{"compound": "monoclinic hafnium dioxide", "space_group": "P2₁/c, monoclinic", "system": "tin-on-hafnium substitution (Sn_Hf), ground-state configuration in each charge state", "method": "HSE", "remark": "not checked against measurements", "relaxation volume of the defect with charge -2, electron chemical potential at the VBM [Å³]": 15.1, "Ω_rel for q = -2 with EF at the conduction-band minimum [Å³]": 15.0, "∂E^f/∂ε_biax, (001) plane, tensile ε > 0, q = -2, EF = VBM [meV/%]": -288, "dE_f/dε (uniaxial stress ∥ [100], tensile ε > 0, q = -2, EF = E_VBM) [meV/%]": -165}
{"compound": "4H-SiC", "space_group": "P63mc", "system": "interstitial H next to interstitial O, in its lowest form at each charge", "method": "HSE", "remark": "not checked against measurements", "relaxation volume of the defect with charge -1, electron chemical potential at the VBM [Å³]": 12.5, "Ω_rel for q = -1 with EF at the conduction-band minimum [Å³]": 12.1, "∂E^f/∂ε_biax, (001) plane, tensile ε > 0, q = -1, EF = VBM [meV/%]": -348, "strain sensitivity of the defect formation energy under [100] uniaxial tensile stress, signed minimum over orientations (q = -1, Fermi level at VBM) [meV/%]": -197, "formation energy change per unit tensile strain under [100] uniaxial stress, highest value over orientations, q = -1, EF at the valence band maximum [meV/%]": -20}
{"compound": "diamond cubic silicon", "system": "complex formed by substitutional tin and a carbon interstitial defect (Sn_Si–Cᵢ), ground-state configuration in each charge state", "method": "DD-r²SCAN", "relaxation volume in charge state 0 [Å³]": 19.3, "biaxial strain coefficient of the defect formation energy ((001) plane, tensile positive), lowest value over all orientations, charge state 0 [meV/%]": -241, "(dE_f/dε_∥)_max over orientations, (001) biaxial strain, tension positive, q = 0 [meV/%]": 30, "lowest slope of formation energy vs. tensile strain among defect orientations, uniaxial stress along [110], charge 0 [meV/%]": -149, "strain derivative of the defect formation energy for uniaxial stress along [110] (tensile strain positive), charge state 0, maximum over defect orientations [meV/%]": 67}